Computed values

- AsBaPd, (11-20) surface slab, ca. 9 Å thick: vdW-DF2 vacuum work function 3.66 eV
- GaIn6Mg5 in Immm, (001) surface plane, 20.2 Å slab: DFT-r2SCAN vacuum work function 3.98 eV
- AlBaGa in P-6m2, (11-20) surface plane, 17.7 Å slab: SCAN+rVV10 vacuum work function 3.21 eV
- AuNiY in P2_1/c, (001) surface plane, 13.7 Å slab: rVV10 vacuum work function 4.09 eV
- CuSc3 in Immm, (010) surface plane, 7.1 Å slab: DFT-HSE06 vacuum work function 3.42 eV
- CoGe2Hf2 in P4/mbm, (100) surface plane, 12.4 Å slab: DFT-HSE06 vacuum work function 3.81 eV
- CoGaSc2 in Fm-3m, (110) surface plane, 4.5 Å slab: DFT-r2SCAN (remark: not the ground state) vacuum work function 3.39 eV
- W3Al8 in C2/m, (100) surface, 13.4 Å film: DFT-PBEsol vacuum work function 4.20 eV
- MoPt4Rh4 in I4/mmm, (100) surface plane, 8.2 Å slab: SOGGA vacuum work function 5.18 eV
- MgPt2Si2Y in P-3m1, (11-20) surface plane, 4.2 Å slab: r2SCAN+SOC vacuum work function 4.16 eV
- Ag8Au in I4/mmm, (100) surface plane, 8.6 Å slab: DFT-r2SCAN vacuum work function 4.07 eV
- SiTe in R-3m, sheet, 2 layers: r2SCAN+rVV10 (remark: doubtful) vacuum work function 3.89 eV
- Au2Bi2InSb, (11-20) surface slab, ≈9-Å-thick layer with the outermost In substituted by Al, indices in the ordered crystal's lattice basis: SG4 vacuum work function 4.02 eV
- HfScZn2 in P4/mmm, (110) surface plane, 6.9 Å slab: optB88-vdW vacuum work function 3.44 eV
- NZr4, (110) surface slab, around 11 angstroms thick, outermost zirconium swapped out for tin: DFT-HSE06 vacuum work function 4.84 eV
- Bi3InSb2Te9, Sn_Sb defect (site 2 of 2) in a sheet, sublattice concentration 1/4: SCAN+rVV10 (remark: doubtful) vacuum work function 5.17 eV
- SrPdAl3, (100) film, about 13 Å thick: HISS vacuum work function 3.90 eV
- AlMo5Nb6 in Immm, (001) surface plane, 13.6 Å slab: DFT-r2SCAN vacuum work function 4.75 eV
- Ag2Au3Pt2 in C2/m, (100) surface plane, 9.5 Å slab: DFT-PBEsol vacuum work function 5.34 eV
- FeRhNi2 in I4/mmm, (100) surface, 8.9 Å film: DFT (LDA) vacuum work function 5.08 eV
- AlB2-type YB2 in P6/mmm, (10-11) surface, 11.4 Å film: HSE12 vacuum work function 3.19 eV
- In2IrLa in Cmcm, (010) surface plane, 15.3 Å slab: rev-vdW-DF2 vacuum work function 3.32 eV
- Au6Ag5In, (001) film, about 12 Å thick ({110} on the underlying tetragonal axes), with Cu for the outermost Au: DFT-r2SCAN vacuum work function 4.11 eV
- IrNi3Se8, Va_Se× defect (next to 3 Ni) in a sheet, 36 atoms/cell: r2SCAN+SOC (remark: doubtful) vacuum work function 5.41 eV